{"formula": "Au12In3Sn", "sg": "Pmm2", "xc": "DFT-r2SCAN", "density of states at the Fermi level [per eV per atom]": 0.29}